{"formula": "BaCa2In6O12", "sg": "P-6", "xc": "r2SCAN meta-GGA", "energy above the hull (EAH) [meV atom⁻¹]": 0.0, "cohesive energy [eV/atom]": 4.84, "crystal density [g/cm3]": 6.60}
{"formula": "Zr2O(PO4)2", "sg": "Cmce", "xc": "r2SCAN meta-GGA", "average vibrational frequency of the zirconium atoms [cm⁻¹]": 235, "average vibrational frequency of the phosphorus atoms [cm⁻¹]": 658, "average vibrational frequency of the oxygen atoms [cm⁻¹]": 498}